crystal  symmetry  system  method  remark  A$_{iso}$(⁶⁹Ga) [MHz]  b(⁶⁹Ga) (axial hf term, A∥ = a + 2b) [MHz]
wurtzite gallium nitride  P6$_3$mc  hydrogen-vacancy pair ($\mathrm{H_{i}}$–$\mathrm{V_{Ga}}$), charge -1, spin 1/2, about C1 symmetry, nucleus: Ga with 4 N at 1.94 to 1.95 Å, 4.74 Å from the atom with the most spin  DD-PBE0 on HSE06 geometries  rough, as it's sensitive to the k-mesh; the isotropic part lacks core polarization  5.27  1.81